tetragonal KCu<sub>2</sub>S<sub>2</sub> (#139) was studied in r²SCAN, where its phonon-limited resistivity at 300 K along the best direction in r2SCAN equals 36.08 μΩ cm, its ratio of the highest to the lowest resistivity by direction in r2SCAN equals 5.35, its phonon-limited resistivity at 77 K by Ziman's formula in r2SCAN equals 7.81 μΩ cm, its rise of the phonon-limited resistivity with temperature at 300 K equals 0.37 % per K, its Drude lifetime of the electrons at 300 K in r2SCAN equals 14.9 fs and its plasma energy in r2SCAN equals 2.58 eV. Within r²SCAN, LaPd2Si2 (I4/mmm) is found to have a phonon-limited resistivity at 300 K along the best direction in r2SCAN of 10.90 μΩ cm, a ratio of the highest to the lowest resistivity by direction in r2SCAN of 2.39, a phonon-limited resistivity at 77 K by Ziman's formula in r2SCAN of 3.07 μΩ cm, a rise of the phonon-limited resistivity with temperature at 300 K in r2SCAN of 0.36 % per K, a Drude lifetime of the electrons at 300 K in r2SCAN of 10.1 fs and a plasma energy in r2SCAN of 5.21 eV. Within r²SCAN, orthorhombic Pd<sub>2</sub>Hg (#71) is found to have a phonon-limited resistivity at 300 K along the best direction in r2SCAN of 2.66 μΩ cm, a ratio of the highest to the lowest resistivity by direction in r2SCAN of 1.36, a phonon-limited resistivity at 77 K by Ziman's formula of 0.57 μΩ cm, a rise of the phonon-limited resistivity with temperature at 300 K in r2SCAN of 0.349 % per K, a Drude lifetime of the electrons at 300 K in r2SCAN of 39.3 fs and a plasma energy in r2SCAN of 6.49 eV. Within r²SCAN, tetragonal MgCoSi (#129) is found to have a phonon-limited resistivity at 300 K along the best direction in r2SCAN of 10.70 μΩ cm, a ratio of the highest to the lowest resistivity by direction in r2SCAN of 1.17, a phonon-limited resistivity at 77 K by Ziman's formula in r2SCAN of 1.23 μΩ cm, a rise of the phonon-limited resistivity with temperature at 300 K of 0.40 % per K, a Drude lifetime of the electrons at 300 K in r2SCAN of 16.9 fs and a plasma energy in r2SCAN of 4.94 eV. Within r²SCAN, Sc3TlN (Pm-3m) is found to have a phonon-limited resistivity at 300 K along the best direction in r2SCAN of 22.22 μΩ cm, a ratio of the highest to the lowest resistivity by direction in r2SCAN of 1, a phonon-limited resistivity at 77 K by Ziman's formula in r2SCAN of 1.74 μΩ cm, a rise of the phonon-limited resistivity with temperature at 300 K in r2SCAN of 0.42 % per K, a Drude lifetime of the electrons at 300 K of 25.6 fs and a plasma energy in r2SCAN of 2.93 eV. hexagonal ScTiB<sub>4</sub> (#191) was studied in r²SCAN, where its phonon-limited resistivity at 300 K along the best direction in r2SCAN equals 6.75 μΩ cm, its ratio of the highest to the lowest resistivity by direction in r2SCAN equals 1.18, its phonon-limited resistivity at 77 K by Ziman's formula in r2SCAN equals 0.16 μΩ cm, its rise of the phonon-limited resistivity with temperature at 300 K equals 0.56 % per K, its Drude lifetime of the electrons at 300 K in r2SCAN equals 24.2 fs and its plasma energy in r2SCAN equals 5.33 eV. hexagonal ThNiAl (#189) was studied in r²SCAN, where its phonon-limited resistivity at 300 K along the best direction in r2SCAN equals 31.11 μΩ cm, its ratio of the highest to the lowest resistivity by direction in r2SCAN equals 2.37, its phonon-limited resistivity at 77 K by Ziman's formula in r2SCAN equals 9.81 μΩ cm, its rise of the phonon-limited resistivity with temperature at 300 K in r2SCAN equals 0.35 % per K, its Drude lifetime of the electrons at 300 K equals 13.3 fs and its plasma energy in r2SCAN equals 2.70 eV. orthorhombic MoNiB<sub>2</sub> (#38) was studied in r²SCAN, where its phonon-limited resistivity at 300 K along the best direction in r2SCAN equals 23.04 μΩ cm, its ratio of the highest to the lowest resistivity by direction in r2SCAN equals 1.73, its phonon-limited resistivity at 77 K by Ziman's formula in r2SCAN equals 2.92 μΩ cm, its rise of the phonon-limited resistivity with temperature at 300 K equals 0.44 % per K, its Drude lifetime of the electrons at 300 K in r2SCAN equals 11.8 fs and its plasma energy in r2SCAN equals 3.65 eV.